Calculated properties

- Ta(NtBu)(NEt2)3 adsorbed on fluorinated wurtzite ZnO(10-10), with 11.9 F per nm², coverage 0.50 × 10¹⁴ cm⁻², molecular state: ωB97M-V//r²SCAN+rVV10 (remark: not checked against measurements; the surface is metastable, as it has a lower form; a bond of the surface opens) adsorbate binding energy E_b (more negative = stronger binding) -2.57 eV